DFT results

DFT (PBEsol) predicts that orthorhombic ordered Sn0.75Ge0.25O2 [Pmmm] (remark: doubtful: it includes the strain energy of another functional's geometry) has an energy relative to the Immm order of 18.53 meV/atom.
RPBE gives SiGe3O8 [Pmmm] an energy relative to the Immm order of 9.013 meV/atom.
DFT (PBEsol) gives Na3F2Cl [Immm] (Imm2 order) an energy relative to the Immm order of 0.001 meV/atom.
DFT (PBE) predicts that Y2InN3 [C2/c] (remark: doubtful: it includes the strain energy of another functional's geometry) has an energy relative to the Immm order of 1.933 meV/atom.
WC gives Sc2InN3 [C2/m] (remark: doubtful: it includes the strain energy of another functional's geometry) an energy relative to the Immm order of -3.524 meV/atom.
SevenNet-0 (machine-learned potential) gives orthorhombic Hf3SiO8 [Cmmm] (ordered variant in Pmmn) an energy relative to the Immm order of -6.390 meV/atom.
MACE-MPA-0+D3(BJ) (machine-learned potential) predicts that orthorhombic ordered Hf0.25Zr0.75O2 [Cmmm] has an energy relative to the Immm order of -0.067 meV/atom.
DFT (PBE) gives monoclinic HgCd2F6 [C2/m] (remark: doubtful: it includes the strain energy of another functional's geometry) an energy relative to the Immm order of 0.006 meV/atom.
HSEsol gives orthorhombic SnTiSi2O8 [Pmmm] (remark: doubtful: it includes the strain energy of another functional's geometry) an energy relative to the Immm order of 7.704 meV/atom.
DFT (PBE) gives Sn3SiO8 [Pmmm] (Pmmm order with 0% unlike pairs) an energy relative to the Immm order of 59.07 meV/atom.
AM05 predicts that orthorhombic TaBi2SbO8 [Pmmm] (remark: doubtful: it includes the strain energy of another functional's geometry) has an energy relative to the Immm order of -19.20 meV/atom.
DFT (PBEsol) predicts that SnGeSi2O8 [Pmmm] has an energy relative to the Immm order of 14.15 meV/atom.
SevenNet-l3i5+D3(BJ) (machine-learned potential) predicts that SnSi3O8 [Pmmm] has an energy relative to the Immm order of 50.14 meV/atom.
PET-OMAD-S (machine-learned potential) predicts that monoclinic TiHf2N3 [C2/c] has an energy relative to the Immm order of -0.453 meV/atom.
SevenNet-0 (machine-learned potential) predicts that Sn3S2Se [C2/m] (C2/m order) has an energy relative to the Immm order of -5.068 meV/atom.
r²SCAN0 gives Mg2ZnO3 [C2/m] (remark: doubtful: it includes the strain energy of another functional's geometry) an energy relative to the Immm order of 0.653 meV/atom.
r2SCAN meta-GGA gives orthorhombic ordered Ge0.25Si0.75O2 [Pmmm] (remark: doubtful: it includes the strain energy of another functional's geometry) an energy relative to the Immm order of 8.001 meV/atom.
DFT (PBEsol) gives monoclinic AlSc2N3 [C2/m] (remark: doubtful: it includes the strain energy of another functional's geometry) an energy relative to the Immm order of -8.888 meV/atom.
DFT-LDA gives monoclinic PdLi2O2 [C2] (remark: doubtful: it includes the strain energy of another functional's geometry) an energy relative to the Immm order of 94.46 meV/atom.